First-principles data

formula, system, functional, remark, result
amorphous-phase SiO₂, "one NH3 molecule, at the migration bottleneck of one glass model, inside a ring with 12 Si and 12 O members, centred 2.2 Å from the nearest atom before gas insertion, tightest contact 2.10 Å from guest H to host O", r2SCAN+rVV10, not checked against measurements; a learned potential made the glass; a lower path may be missing, "gas permeation barrier, taken as the maximum insertion energy along the easiest path through the glass with respect to the free gas 0.43 eV; migration energy E_m (deepest site to the peak of the lowest-barrier path across the glass) 1.18 eV; ΔZPE (permeation barrier) 0.11 eV"
non-crystalline SiO₂ with 1 mol of OH per 6 mol of Si (simulation cell Si₃₆O₇₅H₆), "one N2 molecule, bottleneck of one cell, d(center–nearest atom) = 0.96 Å in the unperturbed host, guest–host d_min = 2.12 Å for N···H", r2SCAN on r2SCAN+rVV10 geometries, not checked against measurements; the glass is a bond-switching model; the barrier is only a lower bound for its path, "gas permeation barrier, taken as the maximum insertion energy along the easiest path through the glass with respect to the free gas 1.03 eV; migration energy E_m (deepest site to the peak of the lowest-barrier path across the glass) 1.06 eV"